Rb2AgAsI6 (Fm-3m, No. 225), at 2 GPa by WC (remark: doubtful: the gap is so narrow that the bands may be crossed or inverted) → calculated band gap 0.02 eV